formula & symmetry & case & observed & theory & calculated direct band gap [eV] \\
\hline
cubic diamond (C) & - & - & smallest direct gap 7.35 eV (diamond) & TM & 5.719 \\
GeO$_{8}$Ti$_{3}$ & Pmmm, No. 47 & on the lattice of Sn3GeO8 & - & GW (G0W0@r2SCAN) & 2.192 \\
AlGaInP$_{3}$ & Pmm2, No. 25 & on the lattice of InGaAlAs3 & - & HISS & 2.075 \\
Sr2Cu2MgO2S2 & I4/mmm & - & - & HISS & 3.494 \\